Calculated properties

Compound, Space group, Functional, Result
Ga2Mg2O3, "P-3m1, no. 164", DFT (r2SCAN), volume 12.0 Å³ per atom
Fe3VTi2, "P63/mmc, no. 194", DFT (PBEsol), ρ 6.97 g/cc; energy above the convex hull of competing phases 46 meV atom⁻¹; DOS at the Fermi level 1.08 per eV per atom